Computed values

formula  space group  case  method  remark  result
trigonal KTlZn<sub>2</sub>Bi<sub>2</sub>  P-3m1  -  DFT-r2SCAN  doubtful  c-axis lattice parameter 10.26 angstrom
tetragonal InGa<sub>2</sub>Se<sub>4</sub>  P-42m  (100)-plane biaxial strain: +1.2%  DFT-r2SCAN  -  c-axis lattice parameter 6.244 angstrom; volumetric mass density 4.841 g/cc; mean nearest-neighbor separation 2.497 angstrom; shortest Se–neighbor distance in the first coordination shell 2.460 angstrom; d<sub>max</sub> from Se to its first coordination shell 2.702 angstrom